Q: What does LAK on r²SCAN geometries give for an O atom (bonded to 3 Ga at 1.90 to 1.92 Å) in InGaZnO4 (amorphous, quench rate = 3 K/ps) (defect-free, quenched sample 2) (remark: such values missed their lab check; a learned potential made the glass)?
A: The NQCC C_Q for ¹⁷O is 5.91 MHz.

Q: What does GGA-PBEsol give for V2CAs MAX phase (r2SCAN structure)?
A: The ρλ along the a axis at constant λ is 12.6 ×10⁻¹⁶ Ω m², the ρλ along the c axis at constant λ is 8.56 ×10⁻¹⁶ Ω m² and the ρ×λ figure of merit (constant mean free path, from the isotropic average of the conductivity tensor) is 10.9 ×10⁻¹⁶ Ω m².

Task: estimate the ωB97X-D3(BJ) result for gaseous TaCl(NMe2) (name: chloro(dimethylamido)tantalum) (remark: a ground state's spin is unsure).
Answer: ZPE 2.255 eV

Task: estimate the r²SCAN result for Si-alloyed polar Pca2₁ Hf0.5Zr0.5O2 with Si on 6.25% of cation sites ((001) film at -2% biaxial strain, one quasi-random Hf15Zr15Si2O64 cell, single domain, axis 1 the long one and 3 along the polarization as counted from fluorite) (remark: not checked against measurements).
Answer: piezoelectric constant e33 -1.14 C/m², piezoelectric constant e31 -1.61 C/m², piezoelectric constant e32 -1.59 C/m², piezoelectric constant e15 -0.30 C/m² and piezoelectric constant e24 0.94 C/m²

Q: What does non-spin-polarized r²SCAN+rVV10//rev-vdW-DF2 in VASP give for the reaction CNH2* → CNH* + H* on Rh(111) (remark: the same calculation in rev-vdW-DF2 missed its lab check; these minima needn't be the lowest)?
A: The ΔE‡_fwd relative to the local minimum adjoining the TS on the reactant side is 1.386 eV and the reverse barrier from the local minimum just after the transition state is 1.003 eV.

Task: estimate the CCSD(T)//ωB97X-D3(BJ) result for gaseous HfCl3(OMe) (name: trichloro(methoxo)hafnium) (remark: not checked against measurements).
Answer: IE_v 11.49 eV, adiabatic ionisation energy 10.81 eV, electron affinity (adiabatic) 0.60 eV and vertical photodetachment energy of the anion 2.03 eV

Q: What does optB88-vdW//rev-vdW-DF2 give for the bond-breaking step that turns adsorbed CH3CCH3 into adsorbed CH3CCH2 plus hydrogen adatom on Ni/Si-terminated NiSi(111) (remark: not checked against measurements)?
A: The surface reaction energy ΔE, each adsorbate in its own cell is -0.98 eV.

Task: estimate the HSE06-D3(BJ)//r²SCAN+rVV10 result for the etch reaction ZnO(s) + 2 HCl(g) + 2 PMe3(g) → ZnCl2(PMe3)2(g) + H2O(g) of crystalline ZnO [P63mc] (remark: only r2SCAN+rVV10 has a lab check's verdict).
Answer: overall reaction energy, normalised to the number of atoms removed -2.20 eV

Q: What does ωB97M-V/SMD//B3LYP-D4 give for the first transition state in the aqueous cleavage of the B-O bond of B(OH)2-OSi(OH)3 (a cluster model of borosilicate glass) by HF with HCl (3 further explicit waters, etchant at 1 mol/L, its parts already together, associative path; at this point: B-F forms and H transfer)?
A: The B–O(leaving group) Wiberg bond index is 0.88, the central B atomic charge (IAO) is 0.95 e, the IAO-derived partial atomic charge on the O being displaced is -0.88 e and the Wiberg index for the partially formed B-F bond is 0.30.

Task: estimate the transition-state theory on r²SCAN+rVV10 result for the reaction HfCl4 → HfCl3* + Cl* at a full inhibitor layer of 2,2,6,6-tetramethyl-3,5-heptanedione (enol) (bound by Hthd → C11H19O2* + ½ H2; 1.3 per nm²) on bare copper(111) (1.48 nm² cell, gas at 10 Pa) (remark: not checked against measurements; an unconfirmed saddle; includes a rearrangement of the surface; the inhibitors move aside, over an unknown barrier; with estimated vibrations).
Answer: log k_b (base 10, backward reaction, s⁻¹) at 250 °C 8.7 and log10 of the reactive sticking coefficient at 250 °C 0.0

Q: What does HSE give for vacant O site near the boundary between Al2O3 and GaN(0001) (4.8 Å into the amorphous Al2O3 from interface 1, the Ga face, (0001), of GaN against Al2O3, at a site bonded to 3 Al) (remark: one site in one model)?
A: The spin-only total magnetic moment of the supercell, charge state +1 is 1 μ_B, the d_min(Al–Al) across the vacancy, q = +1 is 2.89 Å and the largest atomic Hirshfeld spin population, on Al, charge state +1 is 0.28 μ_B.

Q: What does ωB97M-V//ωB97X-D3(BJ) give for the gas-phase dissociative electron attachment e⁻ + SiMe2(OH) → SiMe2 + OH⁻ (remark: not checked against measurements)?
A: The thermochemical onset at 0 K is 2.47 eV.

Task: estimate the LAK on r²SCAN geometries result for an O atom (bonded to 1 In and 2 Ga; 2.58 Å from the defect) at an O vacancy (charge 0; the missing O was bonded to 2 In and 1 Ga; nearest metals In at 2.2 Å, In at 2.3 Å, Ga at 2.9 Å, In at 3.0 Å and Zn at 3.4 Å) in amorphous 2:3:1 indium-gallium-zinc oxide (remark: such values missed their lab check; a learned potential made the glass; it may ionize in a larger cell).
Answer: NQCC C_Q for ¹⁷O 5.23 MHz

Task: estimate the B3LYP-D4/C-PCM result for the third transition state in the aqueous cleavage of the Si-O bond of Si(OH)3-OAl(OH)3⁻ (a cluster model of a silicate of Al) by HF (3 further explicit waters, etchant at 1 mol/L, associative path; at this point: Si-O breaks).
Answer: Si–O(leaving group) distance 2.289 Å and absolute value of the imaginary frequency 129 1/cm

Task: estimate the r²SCAN+rVV10 result for the reaction B-O + HF → B-F + H-O of one molecule with one B-O bond in BPSG (Si28B6P4O75 model, Si:B:P = 14:3:2) (at one 1.36 Å bond picked as typical, with the attacked B bonded to 3 O, and the leaving O to 1 B and 1 Si at an angle of 127° to the bond) (remark: this method missed its lab check on reaction energies; the glass is a bond-switching model; the attacked bond doesn't fully break).
Answer: ΔG_rxn (25 °C, each gas at 1 bar) 0.17 eV, ΔG_rxn (400 °C, each gas at 1 bar) 0.75 eV and ΔG_rxn (900 °C, each gas at 1 bar) 1.49 eV

Task: estimate the GGA-PBEsol result for the band of the scissor of SiH2 bonded to C and Si (one mode per cell) at the reacting site after the step SiH3CH3(g) → SiH2CH3* + H* (at two bonded surface atoms (bare Si and bare Si)) on otherwise H-covered Si(110) (1.3 nm² cell) (remark: not checked against measurements; the product may have lower forms).
Answer: infrared band strength per cell for out-of-plane polarisation 1.2 km/mol

Task: estimate the LDA on r²SCAN+rVV10 geometries result for a short-circuited TiB2(0001)/HfO2(001)/TiB2(0001) capacitor with a polar Pca2_1 film and B-terminated electrodes (8 cation planes thick, AlB2-type TiB2 strained to fit the film, abrupt single-domain model, polarization counted from cubic fluorite) (remark: not checked against measurements).
Answer: out-of-plane E-field in the film (negative if depolarizing) 2.6 MV/cm

Task: estimate the one-shot HSE06 on r²SCAN+rVV10 orbitals and geometries result for a slab model of the orthorhombic Pca21 Hf0.5Zr0.5O2 (111) surface (free-standing, 4 cation layers) (polar axis c, Hf and Zr in alternate planes, with 1 × (F⁻ added on the positive face and O replaced by F on the negative face) per 45 Å² cell) (remark: this method missed its lab check; the k-mesh can miss a band edge).
Answer: bulk-based ionization potential (IP) of the positive polar face 8.38 eV and IE from the bulk valence band edge (P⁻ face) 8.00 eV

Q: What does ωB97M-V without VV10//ωB97X-D3(BJ) give for gaseous ZnMe(Me-amd) (name: (N,N'-dimethylacetamidinato)(methyl)zinc)?
A: The dipole moment is 2.73 D.

Q: What does GGA-PBEsol give for a random distribution of O on the C sublattice of tungsten carbide (WC) [P-6m2] (5.9 per 100 lattice sites, or 12% of the C sites)?
A: The d_min(O–O) is 2.79 Å, the shortest O–C distance is 2.79 Å, the shortest O–W distance is 2.16 Å, the d_min(C–C) is 2.82 Å, the shortest C–W distance is 2.12 Å and the d_min(W–W) is 2.74 Å.

Task: estimate the r²SCAN+rVV10 result for the removal of one surface atom as PdCl2(g) on initially bare Pd(110), after adsorbing 7.0 Cl per nm² (0.86 nm² cell) (remark: not checked against measurements; an upper bound; its electronic state is in doubt; r2SCAN+rVV10's magnetism here may be an artefact).
Answer: ΔE_removal at the most favorable site found, with any ligands drawn from the surface 4.71 eV

Task: estimate the r²SCAN result for wurtzite Al0.67Sc0.33N with B on 8.33% of the cation sites (stress-free, one quasi-random Al28Sc16B4N48 cell, single domain) (remark: not checked against measurements).
Answer: piezoelectric constant e33 2.04 C/m², piezoelectric constant e31 -0.75 C/m², piezoelectric constant e15 -0.24 C/m² and piezoelectric modulus e31,f of a laterally clamped film -2.01 C/m²

Task: estimate the PBE0-D3(BJ)//ωB97X-D3(BJ) result for the gas-phase dissociative electron attachment e⁻ + PH(OH) → PH + OH⁻ (remark: not checked against measurements).
Answer: thermochemical onset at 0 K 2.16 eV

Task: estimate the r²SCAN result for an O atom (bonded to 3 In and 1 Zn at 1.96 to 2.62 Å) in amorphous In-Zn oxide (In:Zn = 1:3) (defect-free, quenched sample 2) (remark: such values missed their lab check; a learned potential made the glass).
Answer: NQCC C_Q for ¹⁷O 1.58 MHz and asymmetry η_Q of the quadrupole coupling tensor 0.69